crystal & case & theory & remark & result \\
\hline
β-Si3N4(0001) with 6.0 × 10¹⁴ NH2/cm² and 6.0 × 10¹⁴ NH/cm² & etch step (*N)2(*NH)SiH + HF(g) → (*N)2(*NH)SiF + H2(g) (HF replacing H), 1.50 nm² cell & r²SCAN+rVV10 & - & vacuum-referenced energy of the slab's highest occupied state after reaction and desorption of any volatile product -4.42 eV; slab LUMO energy vs. vacuum after reaction, with any gas-phase product removed -0.56 eV; outward surface dipole change per cell from before to after the step, with any gas-phase product removed -0.07 e Å \\
Si(110), with one H on each top Si atom & etch step (*Si)(*SiH)2SiF + HF(g) → (*SiH)2SiF2 + *SiH (HF breaking the Si-Si back bond), 1.25 nm² cell & r²SCAN+rVV10 & its k-points omit Γ, so the gap may be too wide & highest occupied level of the slab relative to the vacuum level before reaction -5.45 eV; lowest unoccupied level of the slab relative to the vacuum level before reaction -3.37 eV \\
OH-terminated amorphous SiO2 (4.1 OH nm⁻²) & etch step (*O)3SiF + FNO(g) → (*O)2SiF2 + *ONO (FNO breaking the Si-O back bond), at the Si that starts bonded to F at 1.58, O at 1.60, O at 1.61 and O at 1.63 Å, whose 1.60 Å bond breaks, 1.45 nm² cell & r²SCAN+rVV10 & one patch of a glass that a learned potential made; one site of one small amorphous model; the reference surface relaxed to a lower form; the surface is metastable, as it has a lower form & highest occupied level of the slab relative to the vacuum level before reaction -8.31 eV; lowest unoccupied level of the slab relative to the vacuum level before reaction -2.09 eV; Δμ_z per cell (surface with adsorbed products − initial surface, z pointing out of the surface) 0.26 e Å \\
amorphous HfO2 surface with an OH density of 6.7 nm⁻² & full inhibitor layer of pivalic acid (bound by tBuCOOH + OH* → C5H9O2* + H2O), 1.19 nm² cell, 3.3 molecules per nm² & r²SCAN+rVV10 & one patch of a glass that a learned potential made & HOMO level of the slab relative to vacuum -5.19 eV; slab CBM position on the absolute (vacuum) energy scale -0.93 eV \\